Relaxed structures from a DFT study of P on C's site at the C core of the Frank partial of vacancy type in SiC (P63mc)

They can include metastable forms and reference structures, such as a clean host or a free molecule. Learned potentials proposed many of the starting structures, and made any amorphous part.

The defect in the dipole's cell (C359PSi360, net moment 1 μB), relaxed in r2SCAN:
720
Lattice="15.9459 -19.0004 0.0069 16.0182 19.0004 0.1043 0 0 12.3107" pbc="T T T"
Si 19.473 -8.431 0.047
C 14.198 -6.488 0.049
C 21.252 -8.995 0.051
C 19.482 -6.546 0.068
Si 15.986 -5.929 0.065
Si 21.238 -5.862 0.072
C 16.035 -4.06 0.099
C 21.255 -4 0.089
C 10.716 -3.711 0.066
Si 17.801 -3.436 0.102
Si 12.563 -3.341 0.101
C 17.879 -1.565 0.135
Si 16.144 -0.935 0.149
Si 21.36 -0.907 0.132
C 8.98 2.866 0.114
C 19.491 3.42 0.139
Si 10.74 3.752 0.147
Si 21.253 3.978 0.13
Si 16.036 4.055 0.142
C 10.686 5.605 0.111
Si 7.113 5.751 0.063
C 21.276 5.846 0.101
C 16.01 5.929 0.116
Si 12.46 6.377 0.114
Si 17.773 6.567 0.108
C 7.125 7.654 0.062
C 12.467 8.253 0.094
C 17.767 8.461 0.089
Si 10.659 8.684 0.085
Si 15.992 9.076 0.089
C 10.662 10.563 0.066
C 12.717 -1.517 0.183
Si 11.018 -0.875 0.239
C 16.128 0.929 0.175
C 21.261 0.917 0.243
Si 14.399 1.549 0.196
Si 19.538 1.547 0.187
C 14.294 3.409 0.153
C 11.081 0.916 0.293
Si 9.28 1.051 0.386
C 8.007 -3.375 1.449
Si 4.445 -2.312 1.437
C 4.449 -0.343 1.376
Si 0.772 0.327 1.437
Si 6.234 0.352 1.398
C 25.276 0.462 1.425
C 16.775 -16.75 1.477
C 18.611 -14.195 1.522
C 13.232 -14.035 1.508
Si 15.026 -13.486 1.517
Si 20.396 -13.508 1.549
C 15.041 -11.567 1.544
C 9.731 -11.1 1.523
Si 13.284 -10.823 1.539
C 7.945 -8.393 1.506
Si 11.516 -8.152 1.541
C 6.162 -5.69 1.483
Si 7.977 -5.276 1.486
C 2.623 -2.901 1.452
Si 27.184 0.528 1.519
C 6.314 2.322 1.506
Si 2.646 2.887 1.477
C 20.398 -11.584 1.573
Si 18.604 -10.991 1.561
C 18.598 -9.094 1.58
C 13.267 -8.929 1.556
C 23.924 -8.747 1.601
Si 16.83 -8.455 1.576
Si 22.118 -8.302 1.595
C 16.846 -6.567 1.601
C 22.119 -6.437 1.608
C 11.523 -6.267 1.559
Si 18.613 -5.934 1.61
Si 13.345 -5.835 1.591
Si 23.866 -5.707 1.602
C 18.65 -4.064 1.635
C 13.404 -3.986 1.635
C 23.845 -3.89 1.602
Si 15.191 -3.419 1.644
Si 20.402 -3.401 1.634
Si 9.829 -3.028 1.611
Si 25.494 -2.966 1.597
C 29.109 -2.934 1.578
Si 24.227 -1.088 1.561
C 30.89 -0.306 1.554
C 27.367 2.522 1.577
Si 29.181 3.026 1.586
Si 8.035 3.317 1.636
Si 23.879 3.79 1.586
C 8.022 5.218 1.616
C 23.933 5.644 1.598
Si 25.753 5.998 1.61
Si 9.776 6.101 1.643
Si 20.418 6.499 1.638
C 9.796 7.981 1.626
Si 7.981 8.378 1.604
C 15.122 8.422 1.632
C 20.417 8.386 1.622
Si 23.993 8.713 1.614
Si 13.329 8.943 1.629
Si 18.655 9.07 1.625
C 13.318 10.841 1.609
C 18.639 10.97 1.61
Si 11.509 11.302 1.603
Si 22.199 11.397 1.607
Si 16.855 11.63 1.606
C 11.495 13.215 1.593
C 16.838 13.554 1.589
Si 13.214 14.09 1.587
Si 18.631 14.168 1.583
Si 14.966 16.756 1.565
C 15.289 -1.556 1.689
C 20.494 -1.545 1.667
Si 13.569 -0.917 1.719
Si 18.739 -0.935 1.677
C 13.581 0.925 1.749
C 18.691 0.927 1.72
Si 16.963 1.561 1.712
C 11.68 3.322 1.699
C 16.895 3.438 1.683
C 22.094 3.355 1.671
Si 13.415 3.992 1.688
Si 18.645 4.051 1.675
C 13.371 5.841 1.657
C 18.64 5.929 1.65
Si 15.128 6.536 1.652
C 9.95 -1.191 1.792
Si 11.85 1.51 1.807
Si 22.181 1.499 1.811
C 8.765 -0.073 2.024
C 7.284 -0.549 2.618
Si 7.173 -2.516 2.918
Si 3.523 0.315 2.946
Si 24.468 1.267 2.924
C 14.038 -16.691 3.016
Si 15.862 -16.095 3.022
Si 8.85 -7.866 3.049
C 8.839 -5.967 3.034
Si 5.309 -4.958 3.015
C 5.342 -3.004 2.977
C 1.699 -0.323 2.97
C 3.569 2.247 3.01
Si 5.375 2.943 3.05
C 15.909 -14.169 3.052
Si 17.704 -13.549 3.065
Si 12.379 -13.298 3.051
C 17.715 -11.633 3.094
C 12.384 -11.383 3.074
Si 15.939 -10.966 3.088
Si 21.262 -10.879 3.121
Si 10.637 -10.575 3.065
C 15.936 -9.072 3.108
C 21.252 -8.995 3.128
C 10.602 -8.681 3.074
Si 14.179 -8.366 3.102
Si 19.473 -8.431 3.125
Si 24.798 -8.037 3.141
C 14.199 -6.489 3.127
C 19.482 -6.546 3.146
C 24.8 -6.169 3.14
Si 15.986 -5.929 3.143
Si 21.238 -5.862 3.149
Si 10.667 -5.58 3.099
Si 26.52 -5.261 3.138
C 10.713 -3.713 3.146
Si 22.994 -3.311 3.14
C 26.493 -3.334 3.134
Si 28.156 -2.328 3.114
C 23.158 -1.42 3.123
C 28.067 -0.271 3.073
Si 29.951 0.355 3.093
C 24.702 3.096 3.108
Si 26.54 3.321 3.123
C 5.371 4.887 3.085
C 26.602 5.249 3.146
Si 7.112 5.754 3.144
Si 23.075 6.321 3.146
C 7.125 7.656 3.14
C 10.662 10.563 3.144
C 21.302 10.84 3.148
C 15.973 10.981 3.149
Si 14.172 11.553 3.145
Si 19.536 11.579 3.144
C 14.145 13.494 3.129
C 19.526 13.504 3.124
Si 15.924 14.187 3.125
C 15.9 16.116 3.106
Si 17.716 16.75 3.095
C 16.035 -4.06 3.177
C 21.256 -4 3.166
Si 17.801 -3.436 3.18
Si 12.557 -3.34 3.177
C 17.88 -1.565 3.214
Si 16.144 -0.935 3.227
Si 21.361 -0.907 3.21
C 8.984 2.861 3.192
C 14.295 3.41 3.231
C 19.491 3.42 3.216
Si 10.736 3.748 3.225
Si 21.253 3.978 3.207
Si 16.037 4.056 3.219
C 10.686 5.604 3.189
C 21.276 5.846 3.179
C 16.01 5.93 3.194
Si 12.459 6.377 3.191
Si 17.773 6.567 3.187
C 23.076 8.2 3.151
C 12.467 8.253 3.171
C 17.767 8.461 3.167
Si 10.659 8.684 3.162
Si 21.32 8.946 3.158
Si 15.991 9.077 3.167
C 12.696 -1.513 3.254
Si 10.986 -0.875 3.306
C 16.129 0.93 3.254
C 21.263 0.917 3.32
Si 19.539 1.547 3.264
Si 14.401 1.551 3.274
C 11.044 0.914 3.358
Si 9.226 1.022 3.463
Si 6.341 0.248 4.325
C 4.482 -0.351 4.432
Si 7.971 -5.231 4.547
C 7.999 -3.317 4.491
C 2.624 -2.9 4.53
Si 4.448 -2.305 4.506
Si 0.769 0.327 4.517
C 25.275 0.463 4.503
C 16.772 -16.749 4.556
C 18.61 -14.193 4.601
C 13.231 -14.035 4.585
Si 15.025 -13.485 4.595
Si 20.394 -13.503 4.629
C 15.041 -11.567 4.622
C 9.73 -11.1 4.601
Si 18.603 -10.989 4.639
Si 13.284 -10.822 4.616
C 13.267 -8.929 4.634
C 7.944 -8.392 4.585
Si 11.516 -8.15 4.62
C 11.523 -6.267 4.637
C 6.165 -5.677 4.559
Si 24.227 -1.088 4.639
C 30.887 -0.305 4.633
Si 27.183 0.528 4.597
C 6.338 2.297 4.561
Si 2.645 2.888 4.555
Si 14.965 16.756 4.643
C 20.397 -11.58 4.652
C 18.597 -9.093 4.657
C 23.924 -8.747 4.678
Si 16.83 -8.454 4.654
Si 22.118 -8.301 4.672
C 16.846 -6.567 4.678
C 22.119 -6.437 4.685
Si 18.613 -5.934 4.687
Si 13.344 -5.833 4.668
Si 23.866 -5.706 4.68
C 18.65 -4.064 4.712
C 13.402 -3.984 4.711
C 23.845 -3.89 4.679
Si 15.189 -3.418 4.72
Si 20.402 -3.401 4.712
Si 9.821 -3.013 4.687
Si 25.494 -2.966 4.675
C 29.108 -2.934 4.656
C 20.495 -1.545 4.744
C 27.367 2.522 4.655
Si 29.18 3.027 4.663
Si 8.035 3.313 4.707
C 22.094 3.355 4.749
Si 23.879 3.79 4.664
C 8.025 5.219 4.692
C 23.933 5.643 4.676
C 13.371 5.841 4.734
C 18.641 5.93 4.728
Si 25.753 5.998 4.688
Si 9.776 6.101 4.72
Si 15.127 6.536 4.729
Si 20.418 6.5 4.716
C 9.796 7.982 4.703
Si 7.981 8.379 4.682
C 15.122 8.422 4.709
C 20.416 8.387 4.7
Si 23.993 8.714 4.692
Si 13.329 8.943 4.707
Si 18.655 9.072 4.702
C 13.318 10.841 4.687
C 18.64 10.974 4.686
Si 11.509 11.302 4.681
Si 22.202 11.407 4.683
Si 16.856 11.631 4.684
C 11.495 13.216 4.671
C 16.84 13.555 4.666
Si 13.214 14.09 4.665
Si 18.635 14.171 4.66
C 15.282 -1.554 4.763
Si 13.558 -0.916 4.79
Si 18.741 -0.935 4.754
C 13.571 0.926 4.819
C 18.693 0.927 4.797
Si 16.965 1.562 4.788
C 11.68 3.32 4.773
C 16.896 3.439 4.76
Si 13.414 3.991 4.764
Si 18.646 4.052 4.753
C 9.953 -1.181 4.873
Si 11.834 1.506 4.871
Si 22.181 1.499 4.89
C 8.769 -0.067 5.111
C 7.287 -0.556 5.68
Si 7.18 -2.511 5.983
C 1.709 -0.322 6.041
Si 3.547 0.313 6.002
Si 24.468 1.267 6.002
C 14.036 -16.69 6.093
Si 15.859 -16.094 6.098
C 15.908 -14.169 6.129
Si 17.702 -13.548 6.142
Si 12.378 -13.297 6.129
Si 10.636 -10.572 6.142
Si 8.848 -7.855 6.122
C 8.834 -5.95 6.101
Si 5.311 -4.951 6.09
C 5.345 -3 6.052
C 3.575 2.244 6.081
Si 5.389 2.923 6.104
C 17.714 -11.631 6.171
C 12.383 -11.382 6.151
Si 15.939 -10.966 6.166
Si 21.262 -10.877 6.198
C 15.936 -9.072 6.186
C 21.252 -8.993 6.206
C 10.601 -8.678 6.151
Si 14.179 -8.366 6.179
Si 19.473 -8.43 6.202
Si 24.798 -8.037 6.219
C 14.199 -6.488 6.204
C 19.482 -6.545 6.223
C 24.8 -6.169 6.218
Si 15.986 -5.929 6.22
Si 21.238 -5.862 6.227
Si 10.665 -5.574 6.174
Si 26.519 -5.261 6.216
C 21.255 -3.999 6.244
C 10.712 -3.707 6.221
Si 22.994 -3.311 6.218
C 26.492 -3.335 6.212
Si 28.155 -2.328 6.192
C 23.157 -1.42 6.201
C 28.065 -0.271 6.151
Si 29.948 0.355 6.17
C 24.702 3.096 6.186
Si 26.54 3.321 6.201
C 5.375 4.881 6.156
C 26.602 5.249 6.224
Si 7.113 5.753 6.218
Si 23.075 6.321 6.223
C 7.124 7.656 6.218
C 23.075 8.199 6.229
C 12.467 8.254 6.249
C 17.767 8.462 6.244
Si 10.66 8.684 6.24
Si 21.321 8.949 6.235
Si 15.992 9.077 6.244
C 10.662 10.564 6.221
C 21.303 10.844 6.224
C 15.973 10.981 6.226
Si 14.173 11.553 6.222
Si 19.537 11.582 6.221
C 14.146 13.494 6.206
C 19.528 13.507 6.202
Si 15.925 14.188 6.202
C 15.901 16.117 6.183
Si 17.719 16.752 6.17
C 16.036 -4.06 6.252
Si 17.802 -3.436 6.256
Si 12.556 -3.337 6.253
C 17.88 -1.565 6.289
C 12.697 -1.511 6.331
Si 16.145 -0.934 6.3
Si 21.36 -0.907 6.288
C 16.129 0.93 6.327
Si 19.539 1.547 6.342
Si 14.4 1.551 6.344
C 8.988 2.866 6.268
C 14.296 3.41 6.306
C 19.491 3.42 6.294
Si 10.737 3.749 6.3
Si 21.253 3.979 6.285
Si 16.037 4.056 6.296
C 10.687 5.605 6.266
C 21.276 5.846 6.256
C 16.01 5.93 6.271
Si 12.459 6.377 6.268
Si 17.773 6.568 6.264
Si 10.989 -0.87 6.38
C 11.049 0.919 6.435
C 21.262 0.917 6.398
Si 9.232 1.029 6.535
Si 6.343 0.24 7.345
C 4.481 -0.352 7.503
C 16.772 -16.749 7.629
C 6.167 -5.675 7.636
Si 7.973 -5.23 7.621
C 8.001 -3.315 7.569
C 2.625 -2.9 7.607
Si 4.449 -2.305 7.577
Si 0.766 0.327 7.585
C 25.275 0.463 7.581
C 6.34 2.297 7.63
Si 2.645 2.888 7.623
C 18.61 -14.193 7.675
C 13.231 -14.035 7.663
Si 15.025 -13.485 7.673
Si 20.394 -13.502 7.697
C 15.041 -11.567 7.7
C 20.397 -11.58 7.727
C 9.73 -11.099 7.678
Si 18.603 -10.989 7.716
Si 13.284 -10.822 7.694
C 18.597 -9.093 7.735
C 13.267 -8.929 7.711
Si 16.829 -8.454 7.731
C 7.944 -8.391 7.659
Si 22.118 -8.301 7.75
Si 11.516 -8.15 7.695
C 11.524 -6.266 7.712
Si 13.345 -5.834 7.744
C 29.108 -2.934 7.733
Si 24.227 -1.088 7.716
C 30.886 -0.305 7.707
Si 27.183 0.528 7.675
C 27.367 2.522 7.733
Si 29.18 3.027 7.741
Si 23.879 3.79 7.742
C 11.494 13.215 7.748
C 16.84 13.555 7.743
Si 13.214 14.09 7.742
Si 18.635 14.171 7.736
Si 14.964 16.756 7.72
C 23.924 -8.747 7.756
C 16.846 -6.566 7.756
C 22.118 -6.437 7.763
Si 18.613 -5.934 7.765
Si 23.866 -5.706 7.758
C 18.65 -4.064 7.79
C 13.404 -3.985 7.786
C 23.845 -3.89 7.757
Si 15.192 -3.418 7.796
Si 20.402 -3.401 7.79
Si 9.824 -3.01 7.762
Si 25.494 -2.966 7.753
C 15.29 -1.555 7.837
C 20.494 -1.544 7.822
Si 18.739 -0.935 7.831
Si 8.037 3.316 7.777
C 11.684 3.324 7.849
C 16.895 3.438 7.838
C 22.093 3.355 7.827
Si 13.417 3.993 7.841
Si 18.645 4.051 7.83
C 8.025 5.22 7.769
C 23.933 5.643 7.753
C 13.372 5.843 7.811
C 18.641 5.93 7.805
Si 25.752 5.998 7.765
Si 9.777 6.101 7.796
Si 15.128 6.537 7.807
Si 20.418 6.5 7.793
C 9.796 7.982 7.781
Si 7.981 8.379 7.759
C 15.122 8.423 7.787
C 20.416 8.387 7.776
Si 23.993 8.715 7.768
Si 13.329 8.943 7.784
Si 18.655 9.073 7.779
C 13.318 10.842 7.764
C 18.641 10.975 7.763
Si 11.509 11.302 7.758
Si 22.203 11.409 7.76
Si 16.856 11.631 7.761
Si 13.57 -0.915 7.861
C 13.583 0.926 7.891
C 18.69 0.927 7.874
Si 11.853 1.512 7.936
Si 16.962 1.561 7.865
C 9.956 -1.176 7.952
Si 22.181 1.499 7.968
C 8.769 -0.055 8.18
C 7.281 -0.547 8.721
C 5.346 -3.001 9.129
Si 7.176 -2.512 9.056
C 1.694 -0.323 9.111
Si 3.516 0.313 9.059
Si 24.467 1.267 9.08
C 14.037 -16.691 9.171
Si 15.861 -16.095 9.175
C 15.909 -14.169 9.207
Si 17.704 -13.549 9.218
Si 12.379 -13.298 9.206
C 17.715 -11.633 9.249
C 12.384 -11.382 9.229
Si 15.939 -10.966 9.243
Si 10.637 -10.574 9.219
C 10.603 -8.68 9.228
Si 8.851 -7.862 9.196
C 8.841 -5.962 9.171
Si 10.669 -5.577 9.249
Si 5.312 -4.956 9.167
C 28.067 -0.271 9.229
Si 29.951 0.355 9.247
C 3.57 2.247 9.152
Si 5.376 2.949 9.159
C 5.371 4.89 9.227
Si 17.716 16.75 9.245
Si 21.261 -10.879 9.275
C 15.936 -9.072 9.264
C 21.252 -8.994 9.284
Si 14.179 -8.366 9.257
Si 19.473 -8.43 9.28
Si 24.798 -8.037 9.297
C 14.198 -6.488 9.281
C 19.482 -6.545 9.301
C 24.8 -6.169 9.296
Si 15.986 -5.929 9.298
Si 21.238 -5.862 9.305
Si 26.519 -5.261 9.294
C 16.035 -4.06 9.33
C 21.255 -3.999 9.322
C 10.717 -3.709 9.296
Si 17.801 -3.436 9.334
Si 12.562 -3.34 9.328
Si 22.994 -3.31 9.296
C 26.493 -3.335 9.29
Si 28.156 -2.328 9.269
C 23.157 -1.42 9.279
C 8.994 2.872 9.343
C 24.702 3.096 9.264
Si 26.54 3.321 9.279
C 26.602 5.249 9.301
C 10.689 5.606 9.343
Si 7.113 5.755 9.293
C 21.276 5.846 9.334
C 16.01 5.929 9.349
Si 23.075 6.321 9.301
Si 12.461 6.378 9.346
Si 17.773 6.567 9.341
C 7.125 7.657 9.295
C 23.076 8.2 9.305
C 12.468 8.254 9.327
C 17.767 8.461 9.321
Si 10.66 8.684 9.317
Si 21.321 8.947 9.311
Si 15.991 9.077 9.321
C 10.662 10.563 9.299
C 21.303 10.842 9.3
C 15.973 10.981 9.303
Si 14.172 11.553 9.3
Si 19.537 11.58 9.298
C 14.145 13.493 9.284
C 19.528 13.506 9.28
Si 15.924 14.187 9.278
C 15.9 16.116 9.261
C 17.879 -1.565 9.367
C 12.72 -1.515 9.401
Si 11.025 -0.869 9.44
Si 16.144 -0.935 9.379
Si 21.36 -0.907 9.365
C 16.128 0.929 9.406
Si 14.399 1.55 9.423
Si 19.537 1.547 9.42
C 14.294 3.409 9.385
C 19.491 3.42 9.372
Si 10.744 3.753 9.377
Si 21.253 3.978 9.363
Si 16.036 4.055 9.374
C 11.082 0.921 9.496
C 21.261 0.917 9.476
Si 9.28 1.051 9.577
Si 6.211 0.355 10.276
C 8.017 -3.353 10.639
Si 4.446 -2.314 10.65
C 4.438 -0.348 10.564
C 16.775 -16.75 10.708
C 13.232 -14.035 10.741
C 7.946 -8.392 10.737
C 6.167 -5.684 10.714
Si 7.983 -5.263 10.691
C 2.624 -2.902 10.684
Si 0.771 0.326 10.667
C 25.275 0.463 10.659
C 6.318 2.327 10.69
Si 2.646 2.887 10.703
C 18.611 -14.195 10.754
Si 15.026 -13.486 10.75
Si 20.396 -13.507 10.779
C 15.041 -11.567 10.777
C 20.398 -11.583 10.806
C 9.731 -11.1 10.755
Si 18.604 -10.991 10.794
Si 13.284 -10.822 10.772
C 18.598 -9.094 10.813
C 13.267 -8.929 10.789
C 23.924 -8.747 10.834
Si 16.83 -8.454 10.809
Si 22.118 -8.302 10.827
Si 11.516 -8.151 10.773
C 16.846 -6.567 10.834
C 22.118 -6.437 10.841
C 11.523 -6.266 10.79
Si 18.613 -5.934 10.843
Si 13.345 -5.834 10.823
Si 23.866 -5.706 10.835
C 23.845 -3.89 10.835
Si 9.841 -3.016 10.838
Si 25.494 -2.966 10.831
C 29.109 -2.934 10.811
Si 24.227 -1.087 10.794
C 30.89 -0.306 10.787
Si 27.184 0.528 10.753
C 27.367 2.522 10.81
Si 29.181 3.026 10.819
Si 23.879 3.79 10.819
C 8.023 5.219 10.846
C 23.933 5.644 10.831
Si 25.753 5.998 10.843
Si 7.981 8.378 10.837
Si 23.994 8.714 10.845
C 13.318 10.841 10.842
C 18.639 10.971 10.839
Si 11.509 11.302 10.836
Si 22.202 11.4 10.837
Si 16.855 11.63 10.838
C 11.495 13.215 10.826
C 16.838 13.554 10.82
Si 13.214 14.09 10.82
Si 18.631 14.167 10.813
Si 14.965 16.756 10.798
C 18.649 -4.064 10.868
C 13.403 -3.984 10.866
Si 15.192 -3.419 10.875
Si 20.401 -3.401 10.867
C 15.289 -1.555 10.919
C 20.494 -1.545 10.9
Si 13.568 -0.918 10.946
Si 18.739 -0.935 10.91
Si 16.962 1.56 10.944
Si 8.038 3.317 10.852
C 11.68 3.32 10.931
C 16.895 3.438 10.916
C 22.093 3.355 10.904
Si 13.415 3.991 10.921
Si 18.645 4.051 10.908
C 13.371 5.841 10.89
C 18.64 5.929 10.883
Si 9.777 6.101 10.874
Si 15.128 6.536 10.885
Si 20.418 6.499 10.871
C 9.796 7.981 10.858
C 15.122 8.422 10.864
C 20.416 8.386 10.853
Si 13.329 8.943 10.862
Si 18.655 9.07 10.856
C 10.031 -1.179 11.015
C 13.58 0.924 10.976
C 18.69 0.927 10.953
Si 11.849 1.507 11.024
Si 22.181 1.499 11.045
C 8.936 -0.017 11.183
P 7.32 -0.531 11.869
C 14.038 -16.691 12.249
Si 5.291 -4.992 12.247
C 5.321 -3.039 12.213
Si 7.173 -2.762 12.186
C 1.708 -0.323 12.196
Si 3.536 0.321 12.16
Si 24.468 1.267 12.158
C 3.572 2.246 12.236
Si 15.862 -16.095 12.254
C 15.91 -14.17 12.284
Si 17.704 -13.55 12.297
Si 12.379 -13.298 12.284
C 17.715 -11.633 12.326
C 12.384 -11.382 12.306
Si 15.939 -10.967 12.321
Si 10.637 -10.575 12.297
C 15.936 -9.072 12.341
C 10.603 -8.681 12.307
Si 14.179 -8.366 12.334
Si 8.851 -7.865 12.277
C 8.838 -5.963 12.259
Si 10.668 -5.58 12.33
Si 28.156 -2.328 12.347
C 28.068 -0.271 12.306
Si 29.951 0.355 12.326
Si 5.376 2.929 12.26
C 24.702 3.096 12.341
C 5.375 4.878 12.311
C 15.901 16.117 12.339
Si 17.719 16.751 12.326
Si 21.262 -10.88 12.353
Si 24.798 -8.037 12.374
C 24.8 -6.169 12.373
Si 26.52 -5.261 12.371
Si 22.994 -3.311 12.374
C 26.493 -3.335 12.367
C 23.157 -1.42 12.357
Si 26.54 3.321 12.356
C 26.602 5.249 12.379
Si 23.075 6.32 12.378
C 23.076 8.2 12.383
Si 21.32 8.945 12.389
C 21.301 10.839 12.378
C 15.973 10.98 12.381
Si 14.173 11.553 12.378
Si 19.53 11.571 12.376
C 14.146 13.494 12.362
C 19.514 13.491 12.357
Si 15.924 14.187 12.357
